Rb3As2 (C2/c), (110) surface, 12.6 Å film | N12 (remark: doubtful: it includes the strain energy of another functional's geometry) | γ_surf 0.16 J m⁻²
Pb4SnSSe4 (I4/m), (100) surface, film 9.5 angstroms in thickness | DFT-r2SCAN | electron affinity 3.54 eV